First-principles data

Formula  Space group  Method  Computed bandgap [eV]
NaB2O2N  Fmm2  HSE06  3.34
LaThN2  P4/mmm  r2SCAN  0.00
Hf2Th2GeSb  I4mm  r2SCAN  0.00
barium lanthanum antimonide Ba2La6Sb7  Fm-3m  r2SCAN  0.00
Ba2CuO2Cl  R-3m  HSE06  3.89
cesium aluminum sulfide CsAlS2  C2/c  HSE06  4.67
sodium strontium arsenide NaSrAs  P-62m  HSE06  1.60
SnRbTeCl  Pmn2_1  HSE06  1.08